Q: What does r2SCAN+rVV10 give for orthorhombic CuTaS3 (Pnma)?
A: The lowest E_f (antisite pair) is 2.67 eV.

Task: estimate the DFT (PBEsol) result for V4Mo3Al (P4/mmm) (elements: metals).
Answer: lowest E_f (antisite pair) -0.63 eV